Calculated properties

CuAg₂Mg (#119), neutral missing magnesium atom, 36-atom cell; DFT (r2SCAN); mean outward relaxation of the nearest neighbours around the defect: -0.044 Å; displacement d_max of the most displaced host atom: 0.090 Å
SnPd₁₂Sc₃ (#123), neutral missing palladium atom (site 4 of 5), 32-atom cell; DFT (r2SCAN); mean outward relaxation of the nearest neighbours around the defect: -0.030 Å; displacement d_max of the most displaced host atom: 0.051 Å
NiCoY₂B₂N₂ (#115), neutral cobalt on the nickel site, 32-atom cell; DFT (PBEsol); mean outward relaxation of the nearest neighbours around the defect: -0.038 Å; displacement d_max of the most displaced host atom: 0.039 Å
Y2Ni4GeAs3 (P-4m2), neutral Ni vacancy (site 1 of 3), 30-atom cell; DFT (r2SCAN); mean outward relaxation of the nearest neighbours around the defect: -0.021 Å; displacement d_max of the most displaced host atom: 0.059 Å
YLi₂RbCl₆ (#148), neutral missing lithium atom, 40-atom cell; DFT (PBEsol); mean outward relaxation of the nearest neighbours around the defect: 0.179 Å; displacement d_max of the most displaced host atom: 0.292 Å
Nb₂Ta₃TiC₃ (#156), neutral missing titanium atom, 36-atom cell; DFT (r2SCAN); mean outward relaxation of the nearest neighbours around the defect: 0.084 Å; displacement d_max of the most displaced host atom: 0.097 Å
Ti4CoPd (P4/mmm), neutral Co vacancy, 24-atom cell; DFT (r2SCAN); mean outward relaxation of the nearest neighbours around the defect: -0.046 Å; displacement d_max of the most displaced host atom: 0.068 Å
InPd₂F₈ (#12), neutral missing fluorine atom (site 3 of 3), 33-atom cell; DFT (r2SCAN); mean outward relaxation of the nearest neighbours around the defect: -0.081 Å; displacement d_max of the most displaced host atom: 0.535 Å
Pt₄ThLaSi₄ (#12), neutral missing silicon atom (site 2 of 2), 30-atom cell; DFT (r2SCAN); mean outward relaxation of the nearest neighbours around the defect: 0.021 Å; displacement d_max of the most displaced host atom: 0.242 Å
Ni₂Ti₃Si₃ (#63), neutral missing nickel atom, 48-atom cell; DFT (r2SCAN) (remark: doubtful: the result may have an error that comes from the set-up or the analysis); mean outward relaxation of the nearest neighbours around the defect: -0.154 Å
Ga₂CuTi₆ (#189), neutral missing titanium atom (13-fold site), 27-atom cell; DFT (r2SCAN); mean outward relaxation of the nearest neighbours around the defect: -0.021 Å; displacement d_max of the most displaced host atom: 0.163 Å
NiIrSr₂ (#160), neutral missing strontium atom (site 2 of 2), 28-atom cell; DFT (r2SCAN); mean outward relaxation of the nearest neighbours around the defect: -0.007 Å; displacement d_max of the most displaced host atom: 0.040 Å
Ga₂SeS (#8), neutral missing selenium atom (site 3 of 3), 36-atom cell; r2SCAN+D3(BJ); mean outward relaxation of the nearest neighbours around the defect: -0.285 Å; displacement d_max of the most displaced host atom: 0.355 Å
SnAl2O4 (Ama2), neutral Sn-on-Al antisite, 42-atom cell; hybrid DFT (HSE06); mean outward relaxation of the nearest neighbours around the defect: 0.196 Å; displacement d_max of the most displaced host atom: 0.589 Å
TaYGe (#139), neutral missing tantalum atom, 30-atom cell; DFT (r2SCAN); mean outward relaxation of the nearest neighbours around the defect: -0.012 Å; displacement d_max of the most displaced host atom: 0.147 Å
Ni₆LaGe₄ (#187), neutral missing germanium atom (10-fold site), 33-atom cell; DFT (r2SCAN); mean outward relaxation of the nearest neighbours around the defect: -0.003 Å; displacement d_max of the most displaced host atom: 0.249 Å
WZr₃N₆ (#36), neutral missing zirconium atom (site 1 of 2), 40-atom cell; DFT (PBEsol); mean outward relaxation of the nearest neighbours around the defect: 0.114 Å; displacement d_max of the most displaced host atom: 0.191 Å
AlAuHf (#187), neutral missing hafnium atom, 36-atom cell; DFT (r2SCAN); mean outward relaxation of the nearest neighbours around the defect: -0.042 Å; displacement d_max of the most displaced host atom: 0.151 Å
NbYAsO (#129), neutral missing niobium atom, 32-atom cell; DFT (r2SCAN); mean outward relaxation of the nearest neighbours around the defect: -0.084 Å; displacement d_max of the most displaced host atom: 0.175 Å
HfV2P (Cmcm), neutral V vacancy, 24-atom cell; DFT (r2SCAN); mean outward relaxation of the nearest neighbours around the defect: -0.031 Å; displacement d_max of the most displaced host atom: 0.092 Å
Ge₉Si (#82), neutral germanium on the silicon site, 40-atom cell; DFT (r2SCAN); mean outward relaxation of the nearest neighbours around the defect: 0.041 Å; displacement d_max of the most displaced host atom: 0.041 Å
PtRuO₄ (#109), neutral missing ruthenium atom, 24-atom cell; DFT (r2SCAN); mean outward relaxation of the nearest neighbours around the defect: 0.121 Å; displacement d_max of the most displaced host atom: 0.254 Å
Fe₂Ce₅B₆ (#166), neutral missing cerium atom (17-fold site), 52-atom cell; DFT (r2SCAN) (remark: doubtful: this method may have relaxed the cell to another structure than the given one); mean outward relaxation of the nearest neighbours around the defect: -0.043 Å; displacement d_max of the most displaced host atom: 0.167 Å
Ga₂InP₃ (#156), neutral missing gallium atom (site 1 of 4), 36-atom cell; DFT (r2SCAN); mean outward relaxation of the nearest neighbours around the defect: -0.039 Å; displacement d_max of the most displaced host atom: 0.094 Å